Computed values

HSE06 predicts that trigonal WNbSeTe3 in P3m1 has a theoretical E_gap of 0.0 eV.
SevenNet-l3i5 (machine-learned potential) gives TiIn7 in Fm-3m a lowest optical phonon frequency at Γ (imaginary shown as negative) of 25.75 cm-1.
PET-MAD-S 1.6 (machine-learned potential) predicts that cubic YGa3 in Pm-3m (under biaxial strain of -3% in the (001) plane) has a lowest optical phonon frequency at Γ (imaginary shown as negative) of 20.88 cm-1.
r²SCAN predicts that rhombohedral Ca3NiO4 in R-3c has a formation enthalpy of -2.6 eV/atom.
GFN1-xTB (tight binding) predicts that hexagonal TaWMo2Se8 in P-6m2 (under biaxial strain of +1.5% in the (0001) plane) (remark: doubtful: it relaxed to a cell whose proportions differ from the given one's by over 8%) has a density of states within about 0.4 eV of the Fermi energy of 0.354 states/eV per atom, an E_strain of 4.542 meV/atom and a direction-averaged in-plane stress σip (positive for tension) of 2.421 GPa.
HSE06 gives tetragonal CaLaFe4Ge4 in P4/mmm (remark: doubtful: the cell isn't fully relaxed) a density of states within about 0.2 eV of the Fermi energy of 0.270 states/eV per atom, a spin polarization P close to the Fermi level of -9.12 % and a maximum local spin moment of 3.154 μ_B.
rVV10 predicts that triclinic C12H16Cl2AuN4O2 in P-1 (remark: doubtful: a missing or small moment may come from starting with too little spin, or none) has a formation enthalpy of -0.2 eV/atom.
LAK gives tetragonal WCo2Pt in I4/mmm (under 5 GPa pressure) a theoretical E_gap of 0.0 eV.
r²SCAN+D3(BJ) gives trigonal Ta2CSeTe in P3m1 a formation enthalpy of -0.7 eV/atom.
LDA (VWN) gives hexagonal Fe6AlGe in P-6m2 (in the ferromagnetic phase) a density of states within about 0.2 eV of the Fermi energy of 0.951 states/eV per atom, a spin polarization P close to the Fermi level of -3.52 % and a maximum local spin moment of 1.997 μ_B.
r²SCANh predicts that orthorhombic ZnSiP2 (zinc silicon phosphide) in Pna21 (under uniaxial strain of -0.75% in the [100] direction) has a theoretical E_gap of 2.2 eV. Experiment gives unstrained ZnSiP2 (chalcopyrite, I-42d) a band gap of 2.07 eV.
r²SCAN gives monoclinic Sc2V2AsP3O16 in Cm (antiferromagnetic order between adjacent (001) planes) a total magnetic moment per atom of 0.0 μB/atom.
HSE06 predicts that Zn2SeTe in R3m (R3m order with 25% unlike pairs) has a theoretical E_gap of 1.5 eV. Experimentally, ZnSe0.5Te0.5 (alloy, F-43m) has a band gap of 2.3 eV.
HSE06+D3 gives monoclinic PtSeS in Pm (Pm atomic arrangement with 46% mixed pairs) a calculated density of 8.277 g/cm3, an avg. NN distance rNN of 2.414 Å, a lattice parameter along the a axis of 6.248 Å, a unit-cell parameter b of 3.605 Å, a cell length c of 11.12 Å and a conventional-cell β of 101.2 degrees.
r²SCAN gives monoclinic Ru2GeSi in P21 (under biaxial strain of -1.2% in the (010) plane) a lattice parameter along the a axis of 4.719 Å, a unit-cell parameter b of 4.852 Å, a cell length c of 4.737 Å, a calculated density of 9.276 g/cm3, an avg. NN distance rNN of 2.406 Å and a shortest Ru–neighbor distance in the first coordination shell of 2.394 Å.
PBEsol gives La4Ag2PbGa in R-3m (+1.2% uniaxial strain along [11-20]) a density of states within about 0.2 eV of the Fermi energy of 0.979 states/eV per atom, an E_strain of 0.423 meV/atom and an applied uniaxial stress (σ > 0 for tension) of 0.417 GPa.
MACE-MPA-0 (machine-learned potential) gives Ca4RuO6 in R-3c (-0.8% uniaxial strain along [0001]) an average volume per atom of 13 Å³/atom.
optB88-vdW gives PbLaN in P4/nmm (remark: without LO-TO splitting) a highest-frequency Γ mode without LO–TO splitting of 442 cm-1.
PBEsol gives orthorhombic FeCo3Ni4 in Immm (under biaxial strain of -0.8% in the (100) plane) a total magnetic moment per atom of 1.2 μB/atom.
RS-DDH predicts that orthorhombic C2N2 (cyanogen) in Pbca (under 1 GPa pressure) has a theoretical E_gap of 8.0 eV.
HSEsol gives orthorhombic NiSi (nickel monosilicide) in Pmmn (+1.8% [010]/[100] shear strain) a density of states within about 0.2 eV of the Fermi energy of 0.188 states/eV per atom and an average electron speed at the Fermi level of 8.274 10⁵ m/s.
LDA predicts that Zr4NiIrGe2Si2 in Cm has a theoretical E_gap of 0.0 eV.
r²SCAN gives monoclinic Fe3Au8 in C2/m (in the ferromagnetic phase) an average volume per atom of 16 Å³/atom.
PBEsol gives PrCO in C2/m (on the lattice of LaCO) an avg. NN distance rNN of 1.974 Å and a Pr-site bond length averaged over the 4 nearest neighbours of 2.379 Å.
r²SCAN gives Sr2Al2O5 in Immm a formation enthalpy of -2.9 eV/atom.
vdW-DF-C09 gives monoclinic CuHg2InS4 in Cm (under biaxial strain of -3.6% in the (100) plane) an E_strain of 17.51 meV/atom and a direction-averaged in-plane stress σip (positive for tension) of -3.523 GPa.
PBEsol gives orthorhombic Fe14AlSn in Cmmm (under biaxial strain of -2% in the (010) plane) a lattice parameter along the a axis of 5.700 Å, a unit-cell parameter b of 8.088 Å, a cell length c of 7.811 Å, a calculated density of 8.554 g/cm3, an avg. NN distance rNN of 2.385 Å and a shortest Al–neighbor distance in the first coordination shell of 2.474 Å.
PBEsol predicts that Co3N in P6322 (-0.5% biaxial strain in the (11-20) plane) has an average volume per atom of 9 Å³/atom.
PBEsol gives tetragonal Ta2Ru4CoNi in P4/mmm a density of states within about 0.2 eV of the Fermi energy of 1.015 states/eV per atom.
r²SCAN+rVV10 predicts that tetragonal Ta4Os2NiPdSn4 in I-4 (under biaxial strain of -1.5% in the (001) plane) (remark: doubtful) has a hole effective mass (harmonic mean over directions) of 6.020 m_0.
MS0 gives In2Ga2Sb3As in R3m a formation enthalpy of -0.1 eV/atom.
PBEsol gives RuIrCo6 in Pmm2 a density of states within about 0.2 eV of the Fermi energy of 1.087 states/eV per atom, a spin polarization P close to the Fermi level of -10.97 % and a maximum local spin moment of 1.637 μ_B.